DFT results

r2SCAN+rVV10 gives the reaction Ti(NMe2)4 → Ti(NMe2)3* + NMe2* (dissociative adsorption) on bare Ge(100), with buckled dimers (p(2×2)) (1.28 nm² cell) a length of the new Ti-Ge bond in the product of 2.66 Å and a length of the new N-Ge bond in the product of 1.88 Å.